crystal & space group & system & theory & remark & isotropic hyperfine coupling constant of ¹⁸¹Ta [MHz] \\
\hline
monoclinic ZrO$_2$ & - & Ta$_\text{Zr}$–Mg$_\text{Zr}$ complex, charge 0, spin 1/2, about C1 symmetry, nucleus: Ta with 7 O at 1.87 to 2.29 Å, part of the defect, 4.26 Å from the atom with the most spin & HSE06 & transition-metal guests' couplings missed their lab check; this charge is never the stable one; the PAW potential made test molecules' isotropic parts too large; the isotropic part lacks core polarization; in a test radical the isotropic part was over 25% off the all-electron value & -0.34 \\
HfZrO4 & Pc & Ga on Hf's site next to Ta on Hf's site, polar orthorhombic phase, Hf and Zr in alternate (001) planes, charge +1, spin 1/2, about C1 symmetry, nucleus: Ta with 7 O at 1.92 to 2.27 Å, part of the defect, 4.22 Å from the atom with the most spin & HSE06 & transition-metal guests' couplings missed their lab check; a lower, rearranged state exists; the PAW potential made test molecules' isotropic parts too large; the isotropic part lacks core polarization; in a test radical the isotropic part was over 25% off the all-electron value & 0.13 \\
monoclinic HfO$_2$ & P2$_1$/c, No. 14 & Ta$_\text{Hf}$–Ba$_\text{Hf}$ complex, charge -2, spin 1/2, about C1 symmetry, nucleus: Ta with 7 O at 1.94 to 2.35 Å, part of the defect and with the most spin & PBEsol on HSE06 geometries & transition-metal guests' couplings missed their lab check; much of the isotropic part may be the PAW potential's error; the PAW potential made test molecules' isotropic parts too large; the orbital term is left out, and may be large; the isotropic part lacks core polarization & -263 \\